cubic boron nitride (F-43m), substitutional zinc impurity at the boron site, spin-polarized, total moment 1 μB at charge state 0 and 0 μB at charge state -1 | r²SCAN (remark: such barriers missed their lab check, and real ones can be far lower) | Marcus barrier height for hole trapping at the defect with charge -1: 0.10 eV